We ran OFR2 on V_{Sc}⁰ (15-fold site) in hexagonal Sc₅Sn₃ (space group P6₃/mcm, hexagonal) (32-site supercell, μ_Sn at the Sn-rich limit) (remark: doubtful: it includes the strain energy of another functional's geometry) and found that its formation energy E_f is 1.67 eV.
We ran DFT-PBEsol on Hᵢ⁰ in rhombohedral PtAgBi₂O₆ (space group R3, rhombohedral) (supercell size: 30 atoms, reference: pure elements) and found that its formation energy E_f is -0.99 eV.
When V_{Cs}⁰ in rhombohedral CsBeBr₃ (space group R3m, rhombohedral) (supercell size: 35 atoms, reference: pure elements) is calculated with SevenNet-0 (machine-learned potential) (remark: doubtful: it relaxed to a cell whose proportions differ from the given one's by over 8%), the formation energy E_f is 3.52 eV.
We ran DFT-PBEsol on V_{Ni}⁰ in tetragonal nickel disilicide (space group I4/mmm, tetragonal) (24-atom supercell at -0.75% equibiaxial strain parallel to (001), Ni-rich growth conditions) and found that its formation energy E_f is 2.38 eV.
When V_{Te}⁰ in trigonal ZrPtSe₂Te₂ (space group P3̄m1, trigonal) (supercell size: 24 atoms, reference: pure elements) is calculated with rev-vdW-DF2, the formation energy E_f is 1.68 eV.
We ran PET-OMAD-S (machine-learned potential) on a neutral Bi interstitial in Ca2BiSb (space group R3m) (32-atom cell, from the pure elements) and found that its formation energy E_f is 0.50 eV.
We ran GAM on V_{Pb}⁰ (site 2 of 3) in orthorhombic Pb₃SnS₂Se₂ (space group Pmm2, orthorhombic) (supercell size: 32 atoms, reference: pure elements) (remark: doubtful: it includes the strain energy of another functional's geometry) and found that its formation energy E_f is 1.40 eV.
We ran DFT (r2SCAN) on Te_{Ca}⁰ in trigonal CaY₂Te₃ (space group P3̄m1, trigonal) (supercell size: 24 atoms, reference: pure elements) and found that its formation energy E_f is 2.69 eV.
We ran DFT-PBEsol on a neutral In vacancy (site 3 of 3) in In3Ga4AsSb6 (space group P1) (28-atom cell, from the pure elements) and found that its formation energy E_f is 1.83 eV.
When V_{P}⁰ in Nb₂CP MAX phase (supercell size: 32 atoms, reference: pure elements) is calculated with rSCAN (remark: doubtful: it includes the strain energy of another functional's geometry), the formation energy E_f is 2.61 eV.
We ran SevenNet-0 (machine-learned potential) on a neutral O vacancy (next to 1 Ga and 1 Si) in CuGaSiO4 (space group I212121) (28-atom cell, from the pure elements) (remark: doubtful: it relaxed to a cell whose proportions differ from the given one's by over 8%) and found that its formation energy E_f is 3.91 eV.
We ran DFT-PBEsol on a neutral Mo vacancy (site 1 of 2) in Mo2Ir5Pt (space group Amm2) (32-atom cell, from the pure elements) and found that its formation energy E_f is 2.21 eV.